Crystal & Space group & Case & Method & Remark & Result & experiment \\
\hline
NiCuZn$_{2}$ & #47 & - & LDA (VWN) & - & DOS near E$_{F}$ (about ±0.2 eV) 0.395 states/eV per atom; average Fermi velocity 6.761 10⁵ m/s & - \\
RbLaSi$_{4}$ & #20 & - & DFT-PBEsol & - & density ρ 4.024 g/cc; average distance from each atom to its closest neighbor 2.656 angstrom; cell parameter a 9.201 angstrom; unit cell dimension b 9.366 angstrom; cell parameter along the c axis 6.450 angstrom; mean nearest-neighbour (NN) distance of rubidium for a coordination number of 20 3.666 angstrom & - \\
PbBi & - & (010) thin film, about 13 Å thick (on the ordered crystal's own axes) & DFT-PBE & - & vacuum work function 3.88 eV & - \\
IrCoCdSi & #99 & - & DFT-PBEsol & without LO-TO splitting & highest Γ-point phonon frequency 384 cm-1 & - \\
CoNiSi$_{4}$ & #123 & - & DFT-PBEsol & - & cell parameter a 3.776 angstrom; cell parameter along the c axis 5.324 angstrom & - \\
Ba$_{2}$TiNbO$_{6}$ & #65 & P$_\text{O}$ (next to 2 Ti), 1 in 18 & DFT (r2SCAN) & - & cell parameter a 8.138 angstrom; unit cell dimension b 8.131 angstrom; cell parameter along the c axis 4.191 angstrom; average distance from the dopant site to its 2 nearest neighbors 2.283 angstrom; volume change per atom 4.335 % & - \\
Ga7FeSe8 & Cm & far pair & DFT-PBEsol & doubtful: it includes the strain energy of another functional's geometry & energy of the pair relative to the two isolated defects -0.142 eV & - \\
ordered Sn$_{0.125}$Si$_{0.875}$ & #6 & neutral V$_\text{Si}$ (site 2 of 7), under -1% of biaxial strain in the (001) plane ({10-10} on the underlying hexagonal axes), 32-atom cell, Sn-rich & DFT-PBEsol & - & E$_{form}$ 1.36 eV & - \\
rocksalt hafnium nitride & #225 & (110) surface plane, 4.8 Å film & DFT-PBE & - & surface formation energy 2.76 J m-2 & - \\
rocksalt lanthanum monoselenide & - & (001) surface plane, 9.2 Å film & DFT-PBE & - & surface formation energy 0.46 J m-2 & - \\
NiCu$_{3}$ & #166 & - & DFT-PBEsol & - & DOS near E$_{F}$ (about ±0.2 eV) 0.509 states/eV per atom; average Fermi velocity 5.480 10⁵ m/s & - \\
TaMo$_{3}$S$_{8}$ & #187 & P$_\text{S}$ (site 3 of 4), 1 in 24 & r²SCAN+D3(BJ) & - & cell parameter a 3.218 angstrom; cell parameter along the c axis 24.35 angstrom; average distance from the dopant site to its 3 nearest neighbors 2.408 angstrom; volume change per atom -0.284 % & - \\
MoB4 & Immm & neutral H interstitial, 40-atom cell & DFT-PBEsol & - & DOS near E$_{F}$ (about ±0.4 eV) 0.110 states/eV per atom & - \\
In$_{2}$AlP$_{2}$As & #156 & (11-20) surface plane, 4.2 Å film & PBE0@PBE & - & calculated minimum direct energy gap 3.342 eV & - \\
potassium hexachloromolybdate(IV) & #225 & - & DFT-PBEsol & - & DOS near E$_{F}$ (about ±0.2 eV) 0.551 states/eV per atom; spin polarization ratio near the Fermi energy 100 %; maximum local spin moment 1.274 μ_B & - \\
hP12-tungsten diboride & - & Cl$_\text{B}$ (site 3 of 3), 12.5% Cl & MS2 & - & DOS near E$_{F}$ (about ±0.4 eV) 0.362 states/eV per atom & - \\
zinc oxide & - & (10-10) surface plane, 11.4 Å film & HSE06@PBE & - & calculated band-gap energy 2.50 eV & bulk ZnO (P63mc): band gap 3.2 eV (bulk) \\
KLiTa2O6 & R3 & - & DFT-PBEsol & - & enthalpy of formation -2.72 eV per atom & - \\
Al5InWO12 & P1 & - & DFT-PBE & - & enthalpy of formation -2.52 eV per atom & - \\
HfNbW2C3(11-20) surface & R3m & 4.7 Å thick film & DFT (r2SCAN) & - & vacuum work function 3.83 eV & - \\
VNbO$_{4}$ & #44 & (100) surface plane, 8.0 Å film & DFT-PBE & - & maximum local spin moment 1.723 μ_B & - \\
trigonal barium disilicide & - & (11-20) surface plane, 10.2 Å film & DFT (r2SCAN) & - & DOS near E$_{F}$ (about ±0.2 eV) 0.271 states/eV per atom & - \\
lonsdaleite (carbon) & #194 & - & PBE0@PBE & - & calculated minimum direct energy gap 6.964 eV & C (diamond, Fd-3m): smallest direct gap 7.3 eV \\
ordered Sn$_{0.25}$Si$_{0.75}$ & #12 & - & PET-MAD-S 1.6 (machine-learned potential) & - & G$_{H}$ 43.12 GPa; Young's modulus (Voigt–Reuss–Hill average) 108.0 GPa; Poisson's ratio ν$_{H}$ in the Hill approximation 0.252; empirical Vickers hardness estimate 6.511 GPa; aggregate compressional wave velocity V$_{P}$ 6.000 km s⁻¹; v$_{t}$ (polycrystal) 3.455 km s⁻¹ & - \\